Calculated properties

a-InGaZnO₄, Ga atom (with a share of the trapped electrons; neighbours O at 1.94, 1.94, 1.96 and 2.03 Å; nearest metal Ga at 2.49 Å; 2.66 Å from the defect) at an O vacancy holding one H (charge -1; as H on metal; the missing O was bonded to 2 Ga and 1 Zn; nearest metals Ga at 1.9 Å, Zn at 2.1 Å, Ga at 2.7 Å, Ga at 3.1 Å and Zn at 3.4 Å) by HSE06 on r2SCAN geometries (remark: such values missed their lab check; a learned potential made the glass; it may ionize in a larger cell; metals trap two of the electrons, and in HSE06 such forms are almost never as stable as charge +1) => ⁷¹Ga C_Q -17.3 MHz, electric-field-gradient (EFG) asymmetry η 0.63
a-Ga₂O₃, Ga atom (bonded to 4 O; 3.29 Å from the defect) at interstitial H (charge -1; as a hydroxyl; nearest metals Ga at 2.2 Å, Ga at 2.7 Å, Ga at 3.0 Å, Ga at 3.2 Å and Ga at 3.3 Å) by LAK on r2SCAN geometries (remark: such values missed their lab check; a learned potential made the glass; metals trap two of the electrons, and in HSE06 such forms are almost never as stable as charge +1; includes a lasting rearrangement of the glass) => ⁷¹Ga C_Q -14.3 MHz
amorphous Ga-Zn oxide (Ga:Zn = 5:1), Ga atom (neighbours O at 1.84, 1.84 and 1.88 Å; H at 1.55 Å; nearest metal Zn at 3.01 Å; 1.55 Å from the defect) at an O vacancy holding one H (charge -1; as H on metal; the missing O was bonded to 2 Ga and 2 Zn; nearest metals Ga at 1.4 Å, Ga at 1.7 Å, Ga at 2.1 Å, Ga at 3.0 Å and Ga at 3.6 Å) by HSE06 on r2SCAN geometries (remark: such values missed their lab check; a learned potential made the glass; metals trap two of the electrons, and in HSE06 such forms are almost never as stable as charge +1; the sign means little, as η is near 1) => ⁷¹Ga C_Q 21.0 MHz, electric-field-gradient (EFG) asymmetry η 0.90
a-InGaZnO (In:Ga:Zn = 1:3:2), Ga atom (bonded to 4 O; 2.28 Å from the defect) at interstitial H (charge -1; as H on metal; nearest metals In at 1.7 Å, Zn at 1.9 Å, Ga at 2.3 Å, Ga at 2.9 Å and In at 3.3 Å) by r²SCAN (remark: such values missed their lab check; a learned potential made the glass; usually not the lowest form at this charge) => ⁷¹Ga C_Q 21.5 MHz, electric-field-gradient (EFG) asymmetry η 0.48
non-crystalline In-Ga oxide of metal composition In:Ga = 1:1, Ga atom (bonded to 4 O at 1.84 to 1.89 Å), non-defective cell, melt-quench realization 3 by HSE06 on r2SCAN geometries (remark: such values missed their lab check; a learned potential made the glass) => ⁷¹Ga C_Q 13.7 MHz
non-crystalline In-Ga oxide of metal composition In:Ga = 1:5, Ga atom (bonded to 4 O; 2.33 Å from the defect) at interstitial H (charge +1; as a hydroxyl; nearest metals Ga at 2.3 Å, Ga at 2.6 Å, Ga at 2.6 Å, Ga at 2.7 Å and Ga at 2.9 Å) by HSE06 on r2SCAN geometries (remark: such values missed their lab check; a learned potential made the glass) => ⁷¹Ga C_Q 4.6 MHz
amorphous In-Ga-Zn oxide (In:Ga:Zn = 1:2:1), Ga atom (bonded to 4 O; 3.02 Å from the defect) at interstitial H (charge -1; as H on metal; nearest metals Ga at 1.7 Å, Zn at 1.7 Å, Ga at 2.5 Å, Zn at 2.7 Å and Ga at 3.0 Å) by r²SCAN (remark: such values missed their lab check; a learned potential made the glass; usually not the lowest form at this charge; includes a lasting rearrangement of the glass) => ⁷¹Ga C_Q -22.3 MHz, electric-field-gradient (EFG) asymmetry η 0.85
amorphous In-Ga oxide (In:Ga = 3:1), Ga atom (neighbours O at 1.87, 1.91, 1.95, 1.95 and 2.04 Å; nearest metal In at 2.99 Å; 2.52 Å from the defect) at interstitial H (charge +1; as a hydroxyl; nearest metals Ga at 2.4 Å, In at 2.5 Å, Ga at 2.5 Å, In at 2.6 Å and In at 3.3 Å) by LAK on r2SCAN geometries (remark: such values missed their lab check; a learned potential made the glass) => ⁷¹Ga C_Q 12.9 MHz, electric-field-gradient (EFG) asymmetry η 0.40
a-InGaZnO (In:Ga:Zn = 3:2:1), Ga atom (bonded to 4 O; 2.88 Å from the defect) at an O vacancy holding two H (charge +2; as one H on metal and a hydroxyl; the missing O was bonded to 2 In and 1 Zn; nearest metals In at 1.9 Å, Zn at 2.3 Å, In at 2.6 Å, Ga at 2.9 Å and Ga at 3.3 Å) by r²SCAN (remark: such values missed their lab check; a learned potential made the glass) => ⁷¹Ga C_Q -14.2 MHz, electric-field-gradient (EFG) asymmetry η 0.40